| Compound | Space group | System | Method | Remark | Result | lab value |
|---|---|---|---|---|---|---|
| CuZr2 | C2/m | - | DFT-PBE | - | electronic density of states near the Fermi level (within about 0.4 eV) 1.005 states/eV per atom | - |
| CoNiAl2 intermetallic | No. 123 | - | PW91 | - | electronic density of states near the Fermi level (within about 0.4 eV) 0.544 states/eV per atom | - |
| Pt2Ni2Ga3Al3 | Pm | - | DFT-PBE | - | electronic density of states near the Fermi level (within about 0.4 eV) 0.242 states/eV per atom | - |
| magnesium aluminum antimonide Mg4AlSb | No. 166 | neutral Mg vacancy (VMg) (10-fold site), supercell of 24 atoms | DFT-PBEsol | doubtful | electronic density of states near the Fermi level (within about 0.4 eV) 0.275 states/eV per atom | - |
| Sr5Al9 intermetallic | No. 166 | - | LAK | - | electronic density of states near the Fermi level (within about 0.4 eV) 0.392 states/eV per atom | - |
| Hf5Ga3 intermetallic | No. 193 | - | AM05 | - | electronic density of states near the Fermi level (within about 0.4 eV) 0.712 states/eV per atom | - |
| NbSi5C6 | No. 156 | neutral C vacancy (VC) (site 2 of 6), supercell of 48 atoms | GFN1-xTB (tight binding) | - | electronic density of states near the Fermi level (within about 0.4 eV) 0.337 states/eV per atom | - |
| SnSiTe | No. 129 | substitutional P impurity at the Te site (PTe), on 1 of 8 sublattice sites | r2SCAN+rVV10 | - | electronic density of states near the Fermi level (within about 0.4 eV) 0.375 states/eV per atom | - |
| Sn2Si6C7Ge | P3m1 | - | DFT-PBE | - | electronic density of states near the Fermi level (within about 0.4 eV) 0.104 states/eV per atom | - |
| mercury iron aluminum sulfide HgFeAl4S8 | No. 216 | neutral S vacancy (VS) (next to 3 Al and 1 Fe), supercell of 28 atoms | DFT-PBEsol | doubtful | electronic density of states near the Fermi level (within about 0.4 eV) 0.262 states/eV per atom | - |
| BaSn5 intermetallic | No. 191 | - | r2SCAN+D3(BJ) | doubtful | electronic density of states near the Fermi level (within about 0.4 eV) 0.401 states/eV per atom | - |
| Cu3Au-type MnNi3 | - | - | DFT-PBE | - | electronic density of states near the Fermi level (within about 0.4 eV) 1.021 states/eV per atom; spin polarization near the Fermi level -0.77 %; maximum local spin moment 3.193 Bohr magnetons | ordered moment 3.18 μB (powder, for Mn, ordered, W = 0.905, neutron diffraction) |
| RuIr6 intermetallic | No. 12 | - | DFT-PBEsol | - | electronic density of states near the Fermi level (within about 0.4 eV) 0.906 states/eV per atom | - |
| LiAg intermetallic | No. 156 | neutral Ag vacancy (VAg) (site 2 of 2), supercell of 36 atoms | r2SCAN+D4 | - | electronic density of states near the Fermi level (within about 0.4 eV) 0.328 states/eV per atom | - |
| PtPdGeSi | No. 6 | substitutional Au impurity at the Pt site (AuPt) (site 2 of 2), on 1 of 8 sublattice sites | DFT-PBEsol | - | electronic density of states near the Fermi level (within about 0.4 eV) 0.289 states/eV per atom | - |
| ordered NiGe0.25Si0.75 | No. 6 | neutral Si vacancy (VSi) (next to 6 Ni and 2 Si), supercell of 32 atoms | DFT-PBEsol | - | electronic density of states near the Fermi level (within about 0.4 eV) 0.328 states/eV per atom | - |
| Ti4GaC2Bi | No. 187 | - | DFT-PBE | - | electronic density of states near the Fermi level (within about 0.4 eV) 0.563 states/eV per atom | - |
| ordered Ge1.5Si1.5C | No. 160 | neutral Si-on-Ge antisite (SiGe) (next to 4 Si), supercell of 32 atoms | LAK | - | electronic density of states near the Fermi level (within about 0.4 eV) 0.122 states/eV per atom | - |
| ordered PtGe0.25Si0.75 | No. 26 | - | LAK | - | electronic density of states near the Fermi level (within about 0.4 eV) 0.230 states/eV per atom | - |
| ordered In0.5Al0.5As | No. 164 | substitutional Sn impurity at the As site (SnAs), 25% Sn-doped | WC | - | electronic density of states near the Fermi level (within about 0.4 eV) 0.348 states/eV per atom | - |
| tin platinum telluride SnPtTe4 | No. 10 | substitutional Bi impurity at the Sn site (BiSn), on 1 of 4 sublattice sites | DFT (LDA) | - | electronic density of states near the Fermi level (within about 0.4 eV) 0.423 states/eV per atom | - |
| CaGa2Sb2 | R-3m | - | DFT (r2SCAN) | - | electronic density of states near the Fermi level (within about 0.4 eV) 0.049 states/eV per atom | - |
| Mg2AgZn intermetallic | No. 225 | - | DFT-PBEsol | - | electronic density of states near the Fermi level (within about 0.4 eV) 0.282 states/eV per atom | - |
| CuPd2PAs | Pmm2 | - | r2SCAN+rVV10 | - | electronic density of states near the Fermi level (within about 0.4 eV) 0.562 states/eV per atom | - |